Computed values

the reaction Ru(tmm)* → Ru(CH2C(CH)CH2)* + H* on Ru(0001) precovered with 11.8 O per nm², 1.02 nm² cell, tmm: trimethylenemethane by harmonic transition-state theory on RPBE//rev-vdW-DF2 (remark: the layer rearranges into a higher form than its reference, and a lower one may exist) => log10 k_f(200 °C) in s⁻¹ -7.0, log10 k_f(300 °C) in s⁻¹ -3.6, log10 k_f(400 °C) in s⁻¹ -1.2, log10 of the site-normalized backward rate constant in s⁻¹ at unit coverages, 300 °C 8.4
SiH_ads → H_ads + Si_ads on the (110) surface of molybdenum by harmonic transition-state theory on rev-vdW-DF2 (remark: this method missed its lab check on barriers) => log10 k_f(200 °C) in s⁻¹ 10.1, log10 k_f(300 °C) in s⁻¹ 10.6, log10 k_f(400 °C) in s⁻¹ 11.0, log10 of the site-normalized backward rate constant in s⁻¹ at unit coverages, 300 °C 7.5